With PET-OMat-S (machine-learned potential), we obtain for Hf5ZrB3N2 (P1, #1) a transverse acoustic velocity v_T in polycrystalline form of 3.192 km/s and a θ_D from elastic constants of 433.5 K.